calcium and tantalum co-doped zinc blende AlN, 33.3 at.% Ca and 16.7 at.% Ta on the cation sublattice, zero stress, one Al24Ca16Ta8N48 special quasirandom structure (SQS) by r²SCAN+rVV10 -> average effective coordination number of Al 3.8, mean bond length around Al 1.911 Å, average effective coordination number of Ta 3.9, mean bond length around Ta 1.951 Å, average effective coordination number of Ca 3.9, mean bond length around Ca 2.317 Å
In-substituted wurtzite AlN (33.3% cation-site substitution), (0001)-oriented film at 0% biaxial strain, single Al32In16N48 special quasirandom structure by r²SCAN+rVV10 -> average effective coordination number of Al 4.0, mean bond length around Al 1.909 Å, average effective coordination number of In 4.0, mean bond length around In 2.128 Å, average effective coordination number of N 3.7, mean bond length around N 1.951 Å
La-substituted Al0.75Sc0.25N in the layered hexagonal phase, kept flat, with La at 8.33% cation-site occupancy, pinned to the wurtzite polymorph's (0001) surface mesh, biaxial in-plane strain of +1%, cation disorder from a single Al32Sc12La4N48 SQS by r²SCAN+rVV10 -> average effective coordination number of Al 3.5, mean bond length around Al 1.876 Å, average effective coordination number of La 4.4, mean bond length around La 2.282 Å, average effective coordination number of Sc 4.1, mean bond length around Sc 2.057 Å
zinc blende Al0.83Sc0.17N with Lu on 4.17% of the cation sites, stress-free, one quasi-random Al38Sc8Lu2N48 cell by r²SCAN+rVV10 -> average effective coordination number of Al 4.0, mean bond length around Al 1.906 Å, average effective coordination number of Sc 4.0, mean bond length around Sc 2.064 Å, average effective coordination number of Lu 4.0, mean bond length around Lu 2.134 Å
wurtzite AlN co-doped with Zn (16.7% of cation sites) and Ta (8.33% of cation sites), zero stress, one Al36Zn8Ta4N48 special quasirandom structure (SQS) by r²SCAN+rVV10 -> average effective coordination number of Al 3.9, mean bond length around Al 1.891 Å, average effective coordination number of Zn 3.9, mean bond length around Zn 2.022 Å, average effective coordination number of Ta 3.9, mean bond length around Ta 1.943 Å
layered hexagonal (held flat) Al0.75Sc0.25N with La on 16.7% of the cation sites, clamped to the wurtzite phase's (0001) plane at 0% biaxial strain, one quasi-random Al28Sc12La8N48 cell by r²SCAN+rVV10 -> average effective coordination number of Al 3.5, mean bond length around Al 1.871 Å, average effective coordination number of La 3.8, mean bond length around La 2.310 Å, average effective coordination number of Sc 4.0, mean bond length around Sc 2.068 Å
monoclinic (P21/c) HfO2 with Al on 12.5% of the cation sites and compensating vacancies on 3.12% of the O sites, clamped to the polar phase's (001) plane at -2% biaxial strain, in its own lowest orientation, one quasi-random Hf28Al4O62 cell by r²SCAN+rVV10 -> average effective coordination number of Al 5.5, mean bond length around Al 1.913 Å, average effective coordination number of Hf 6.4, mean bond length around Hf 2.102 Å, average effective coordination number of O 3.2, mean bond length around O 2.072 Å
rs-AlN doped with 2.08 cation% Zn and 2.08 anion% O, zero stress, one Al47ZnN47O special quasirandom structure (SQS) by r²SCAN+rVV10 -> average effective coordination number of Al 6.0, mean bond length around Al 2.018 Å, average effective coordination number of Zn 5.9, mean bond length around Zn 2.098 Å, average effective coordination number of N 6.0, mean bond length around N 2.018 Å
tetragonal (P42/nmc) HfO2 with Al on 6.25% of the cation sites, Ti on 3.12% of the cation sites and compensating vacancies on 1.56% of the O sites, stress-free, one quasi-random Hf29Al2TiO63 cell by r²SCAN+rVV10 (remark: the tetragonal cell is distorted, and is tetragonal only on average) -> average effective coordination number of Al 4.1, mean bond length around Al 1.794 Å, average effective coordination number of Hf 6.6, mean bond length around Hf 2.129 Å, average effective coordination number of Ti 5.1, mean bond length around Ti 1.922 Å
zinc blende AlN with Ca on 4.17% of the cation sites and Hf on 4.17% of the cation sites, stress-free, one quasi-random Al44Ca2Hf2N48 cell by r²SCAN+rVV10 -> average effective coordination number of Al 4.0, mean bond length around Al 1.898 Å, average effective coordination number of Hf 4.0, mean bond length around Hf 2.032 Å, average effective coordination number of Ca 4.0, mean bond length around Ca 2.214 Å
layered hexagonal (held flat) AlN with Zn on 8.33% of the cation sites and Si on 8.33% of the cation sites, clamped to the wurtzite phase's (0001) plane at -1% biaxial strain, one quasi-random Al40Zn4Si4N48 cell by r²SCAN+rVV10 -> average effective coordination number of Al 3.3, mean bond length around Al 1.797 Å, average effective coordination number of Zn 3.2, mean bond length around Zn 1.870 Å, average effective coordination number of Si 3.3, mean bond length around Si 1.702 Å
Si-doped rocksalt Al0.75Sc0.25N with Si on 12.5% of cation sites and charge-compensating cation vacancies on 4.17%, zero stress, one Al28Sc12Si6N48 special quasirandom structure (SQS) by r²SCAN+rVV10 -> average effective coordination number of Al 5.7, mean bond length around Al 2.040 Å, average effective coordination number of Sc 5.8, mean bond length around Sc 2.155 Å, average effective coordination number of Si 5.2, mean bond length around Si 1.902 Å
zinc-substituted zincblende Al0.75Sc0.25N with a cation-site dopant fraction of 12.5% balanced by vacancies at 4.17% of the nitrogen positions, zero stress, one Al30Sc12Zn6N46 special quasirandom structure (SQS) by r²SCAN+rVV10 -> average effective coordination number of Al 3.9, mean bond length around Al 1.900 Å, average effective coordination number of Sc 3.9, mean bond length around Sc 2.067 Å, average effective coordination number of Zn 3.2, mean bond length around Zn 1.960 Å
wurtzite Al0.75Sc0.25N with B on 8.33% of the cation sites, (0001) film at -2% biaxial strain, one quasi-random Al32Sc12B4N48 cell by r²SCAN+rVV10 -> average effective coordination number of Al 4.0, mean bond length around Al 1.883 Å, average effective coordination number of B 2.9, mean bond length around B 1.503 Å, average effective coordination number of Sc 3.9, mean bond length around Sc 2.055 Å
zinc blende AlN with compensating vacancies on 2.08% of the cation sites and compensating vacancies on 2.08% of the N sites, stress-free, Al47N47 cell by r²SCAN+rVV10 -> average effective coordination number of Al 3.9, mean bond length around Al 1.885 Å, average effective coordination number of N 3.9, mean bond length around N 1.885 Å
wurtzite Al0.67Sc0.33N with Zn on 18.8% of the cation sites and compensating vacancies on 6.25% of the N sites, zero stress, one Al23Sc16Zn9N45 special quasirandom structure (SQS) by r²SCAN+rVV10 -> average effective coordination number of Al 3.9, mean bond length around Al 1.897 Å, average effective coordination number of Sc 4.0, mean bond length around Sc 2.096 Å, average effective coordination number of Zn 3.1, mean bond length around Zn 1.972 Å